{"formula": "clean RuAl(110) surface", "case": "surface Al atom (bonded to 6 Ru and 3 Al, and to O of the adsorbate; 0.1 Å above the adsorbate-free surface's top heavy atom) beside intact adsorbed EtCOOH, θ = 1.00 nm⁻²", "xc": "r²SCAN ΔSCF on r²SCAN+rVV10 geometries", "remark": "its lab check passed, but had no case like this; its calibration, in a metal, may not carry over", "binding energy E_b of the aluminum 2p3/2 level with respect to the Fermi energy after calibration to one experimental line [eV]": 72.29}
{"formula": "bare alpha-Al2O3 (0001)", "case": "surface Al atom (bonded to 3 O, and to O of the adsorbate; 0.3 Å above the adsorbate-free surface's top heavy atom) beside intact adsorbed acetone, θ = 0.73 nm⁻²", "xc": "PBEsol ΔSCF on r²SCAN+rVV10 geometries", "remark": "its calibration, in a metal, may not carry over", "Al 2p3/2 BE (vs. E_vac of the adsorbate-free surface, one-point calibration to experiment) [eV]": 78.37}